Crystal & Space group & Functional & Remark & Bulk over shear modulus & Longitudinal sound speed [km/s] & Transverse sound speed [km/s] & Mean sound speed [km/s] & Debye temperature [K] & Minimum lattice thermal conductivity [W/(m K)] \\
\hline
NbCuGaAl & Pmmm & r2SCAN meta-GGA & metallic, and in good metals electrons carry most of the heat & 1.65 & 6.18 & 3.58 & 3.97 & 483 & 1.2 \\